DFT results

r2SCAN run on Cu1 La1 O3 (Pnma, #62) finished: density = 6.59 g/cm³, energy above competing phases = 52 meV/atom, cohesive energy = 5.48 eV/atom
r2SCAN+rVV10 run on Ca1 Cs1 Sb1 (P4/nmm, #129) finished: magnetic moment = 0.00 μB/atom
PBEsol run on C2 Sc1 W1 (P6_3/m, #176) finished: density = 9.60 g/cm³, states at Fermi level = 0.42 per eV per atom
HSE06 run on ZnGa2AsP2H3Se (Cmc21) finished: formation energy = -0.33 eV/atom
r2SCAN+rVV10 run on O4 S1 Sn1 (P2_1/m, #11) finished: density = 4.09 g/cm³, cohesive energy = 4.49 eV/atom [experiment: O4 S1 Sn1 (Pnma): density = 4.185 g/cm³ (calculated from X-ray cell)]
r2SCAN+rVV10 run on ordered HgI1.5Br0.5 (Cm, #8) finished: magnetic moment = 0.00 μB/atom
r2SCAN run on Ag3 F7 Sn1 (Cm, #8) finished: volume = 14.3 Å³/atom
r2SCAN run on Cu2 Mg3 Sn3 (Cmmm, #65) finished: density = 5.55 g/cm³, cohesive energy = 2.90 eV/atom, states at Fermi level = 0.304 per eV per atom
r2SCAN with independent particles and HSE06's gap, where absorption reaches 1 per μm run on B2 O6 W1 (Cm, #8), gap: HSE06, wavelength: 589, thickness: 500 (remark: by direct transitions alone, 0.43 eV above the indirect gap) finished: photon energy at which absorption reaches 1 per μm = 4.97 eV
r2SCAN, from the Fermi surface run on Ca1 Nb1 O3 (Imma, #74) finished: mean plasma frequency = 4.17 eV
r2SCAN run on Au1 Cu2 In3 Y3 (P-62m, #189) finished: formation energy = -0.59 eV/atom
r2SCAN+rVV10 run on Cu1 Li3 Si1 (P-6m2, #187) finished: formation energy = -0.13 eV/atom
GW (G₀W₀@r2SCAN) run on Ba1 C1 Cs1 F1 O3 (P-6m2, #187) finished: computed band gap = 7.29 eV
r2SCAN run on Ga1 Li1 Mg2 (Fm-3m, #225) finished: width of the hyperbolic range of photon energy = 0.00 eV, chroma C* = 4, lightness L* = 89, redness a* = -2, yellowness b* = -4, least plasma energy over polarisations = 3.79 eV
r2SCAN+rVV10 run on K2CuGaP2 (Pmmn) finished: volume = 23.2 Å³/atom
r2SCAN run on Al2 Pd5 Y1 (I4/mmm, #139) finished: phonon-limited resistivity at 300 K along the best direction in r2SCAN = 8.03 μΩ cm
r2SCAN run on La4 N2 O2 Se1 (R3m, #160) finished: formation energy = -2.53 eV/atom
r2SCAN+rVV10 run on Br3 Li1 Sr1 (Cmcm, #63) finished: static dielectric constant = 13.2
r2SCAN run on post-perovskite NaZnF3 (Cmcm, #63) finished: electronic permittivity = 2.19, lowest optical vibration = 71 cm⁻¹, highest vibration at Γ, with the longitudinal shift = 508 cm⁻¹, frequency of Na in step with its own copies = 195 cm⁻¹
r2SCAN run on F1 In1 Na2 O2 (P6_3/mmc, #194) finished: density = 4.74 g/cm³, cohesive energy = 4.07 eV/atom
r2SCAN run on Ba3 Nb16 O23 (Cmmm, #65) finished: formation energy = -2.63 eV/atom
a symmetry test for piezoelectricity run on Al1 B1 Na2 S4 (C2/c, #15) finished: largest harvesting figure e31,f²/ε = 0.0 GPa, hydrostatic piezoelectric coefficient = 0.0 pC/N, largest piezoelectric shear coefficient = 0.0 pC/N, largest coupling of a shear thickness vibration = 0.0 %
r2SCAN run on Ba3 Hg3 Tb1 Tl1 (P4mm, #99) (remark: 4f moments left out) finished: magnetic moment = 0.00 μB/atom
r2SCAN run on NaScAs2O7 (C2) finished: density = 3.81 g/cm³, energy above competing phases = -23 meV/atom, cohesive energy = 4.91 eV/atom